Simulation summary

compound; case; method; remark; result
SiO2 (amorphous, dried, strained exposed Si, 1.4 free OH/nm²); reaction SiCl4 → SiCl3* + Cl* (opening one of the surface's Si-O bonds), 1.45 nm² cell, gas at 10 Pa; transition-state theory on ωB97M-V//r2SCAN+rVV10; "r2SCAN+rVV10 missed its lab check on sticking probabilities; one patch of a glass that a learned potential made; the product can fall back, so it assumes a further step that takes 1 s; the slab has a lower form"; "log10(net TOF / s⁻¹) at 150 °C, without competing reactions -1.9; log10(net TOF / s⁻¹) at 250 °C, without competing reactions -1.6; log10(net TOF / s⁻¹) at 350 °C, without competing reactions -1.8; log10(net TOF / s⁻¹) at 450 °C, without competing reactions -3.1"
bare W(110) surface; "reaction Ru(tmm)(CO)3 → Ru(tmm)(CO)2* + CO* (Ru(tmm)(CO)3 = tricarbonyl(trimethylenemethane)ruthenium) at a full inhibitor layer of 3-hexyne (bound by hexyne → C6H9* + ½ H2; 3.4 per nm²), 1.48 nm² cell, gas at 10 Pa"; transition-state theory on rev-vdW-DF2//r2SCAN+rVV10; "not checked against measurements; a higher saddle may lie on the way; with estimated vibrations"; "log10(net TOF / s⁻¹) at 150 °C, without competing reactions -30.8; log10(net TOF / s⁻¹) at 250 °C, without competing reactions -25.6; log10(net TOF / s⁻¹) at 350 °C, without competing reactions -22.0"
TiN(111), with a full layer of O in the places of the next N, and H on one O in three, carrying the product of O-H* + RuCp2 → O-Ru(C5H5)* + CpH; reaction Ru(C5H5)* + H2 → RuH* + CpH, 0.93 nm² cell, gas at 10 Pa; transition-state theory on r2SCAN+rVV10; "not checked against measurements; a higher saddle may lie on the way; an unconfirmed saddle; its electronic state is in doubt; the saddle covers only an earlier part of the step; with estimated vibrations"; "log10(net TOF / s⁻¹) at 150 °C, without competing reactions -28.6; log10(net TOF / s⁻¹) at 250 °C, without competing reactions -21.8; log10(net TOF / s⁻¹) at 350 °C, without competing reactions -17.2; log10(net TOF / s⁻¹) at 450 °C, without competing reactions -14.0"
Cu2O(100) with 5.6 bridging OH per nm² (a model of copper's native oxide); "reaction [C5H7O2]* + HfCl4 → Cl* + [C5H7O2]HfCl3* at a full inhibitor layer of acetylacetone (enol) (bound by Hacac + OH* → C5H7O2* + H2O; 2.8 per nm²), 1.43 nm² cell, gas at 10 Pa"; transition-state theory on optB88-vdW//r2SCAN+rVV10; "not checked against measurements; a product has no bond to the surface, and might desorb; from a constrained structure, not a true saddle; other bonds change too; the product can fall back, so it assumes a further step that takes 1 s; with estimated vibrations"; "log10(net TOF / s⁻¹) at 150 °C, without competing reactions -0.5; log10(net TOF / s⁻¹) at 250 °C, without competing reactions -2.2; log10(net TOF / s⁻¹) at 350 °C, without competing reactions -3.8"
NH2/NH-terminated amorphous Si3N4 (4.3 NH2/nm², 4.3 NH/nm²); reaction N-H* + B2H6 → N-B2H5* + H2, 1.16 nm² cell, gas at 10 Pa; transition-state theory on HSE06-D3(BJ)//r2SCAN+rVV10; "r2SCAN+rVV10 missed its lab check on sticking probabilities; a higher saddle may lie on the way; its edge-sharing tetrahedra may be unusually reactive; one patch of a glass that a learned potential made; other bonds change too; the saddle may be that of another motion; the slab has a lower form; with estimated vibrations"; "log10(net TOF / s⁻¹) at 150 °C, without competing reactions -17.8; log10(net TOF / s⁻¹) at 250 °C, without competing reactions -14.2; log10(net TOF / s⁻¹) at 350 °C, without competing reactions -11.7; log10(net TOF / s⁻¹) at 450 °C, without competing reactions -9.9"
amorphous Al2O3 with 7.2 OH per nm², carrying the product of O-H* + Ru(tmm)(CO)3 → O-Ru(CO)3(tmm·H)*; reaction Ru(CO)3(tmm·H)* + H2 → Ru(CO)2(tmm·H)(H2)* + CO, 1.11 nm² cell, gas at 10 Pa; transition-state theory on r2SCAN+rVV10; "not checked against measurements; a higher saddle may lie on the way; a lower path may exist; one patch of a glass that a learned potential made; the ligand could probably leave far faster unaided; the precursor's own reaction is doubtful; the saddle covers only part of the step; the saddle may be that of another motion; the slab has a lower form; with estimated vibrations"; "log10(net TOF / s⁻¹) at 150 °C, without competing reactions -11.1; log10(net TOF / s⁻¹) at 250 °C, without competing reactions -7.8; log10(net TOF / s⁻¹) at 350 °C, without competing reactions -5.5; log10(net TOF / s⁻¹) at 450 °C, without competing reactions -3.9"
amorphous HfO2 with 6.7 OH per nm²; "reaction C3H9Si* + H2O → C3H10OSi + H* at a full inhibitor layer of (dimethylamino)trimethylsilane (bound by SiMe3(NMe2) + H* → SiC3H9* + C2H7N; 2.5 per nm²), 1.19 nm² cell, gas at 10 Pa"; transition-state theory on ωB97M-V//r2SCAN+rVV10; "r2SCAN+rVV10 missed its lab check on layers' densities and losses; a higher saddle may lie on the way; one patch of a glass that a learned potential made; with estimated vibrations"; "log10(net TOF / s⁻¹) at 150 °C, without competing reactions -11.1; log10(net TOF / s⁻¹) at 250 °C, without competing reactions -8.9; log10(net TOF / s⁻¹) at 350 °C, without competing reactions -7.4; log10(net TOF / s⁻¹) at 450 °C, without competing reactions -6.3"
bare Ru(0001) surface; "reaction Hf(NEtMe)4 → C12H31HfN4* + H* (by C-H scission; Hf(NEtMe)4 = tetrakis(ethylmethylamido)hafnium) at a full inhibitor layer of bis(dimethylamino)dimethylsilane (bound by SiMe2(NMe2)2 → SiC6H17N2* + ½ H2; 1.9 per nm²), 1.57 nm² cell, gas at 10 Pa"; transition-state theory on rev-vdW-DF2//r2SCAN+rVV10; "not checked against measurements; assumes that the H is carried off; the inhibitors move aside, over an unknown barrier; with estimated vibrations"; "log10(net TOF / s⁻¹) at 150 °C, without competing reactions -13.3; log10(net TOF / s⁻¹) at 250 °C, without competing reactions -12.1; log10(net TOF / s⁻¹) at 350 °C, without competing reactions -11.2"
bare Mo(110) surface; "reaction Ru(EtCp)2 → C14H17Ru* + H* (by C-H scission; Ru(EtCp)2 = bis(ethylcyclopentadienyl)ruthenium) at a full inhibitor layer of acetic acid (bound by AcOH → C2H3O* + O* + ½ H2; 3.9 per nm²), 1.54 nm² cell, gas at 10 Pa"; transition-state theory on optB88-vdW//r2SCAN+rVV10; "not checked against measurements; assumes that the H is carried off; with estimated vibrations"; "log10(net TOF / s⁻¹) at 150 °C, without competing reactions -7.2; log10(net TOF / s⁻¹) at 250 °C, without competing reactions -6.1; log10(net TOF / s⁻¹) at 350 °C, without competing reactions -5.3"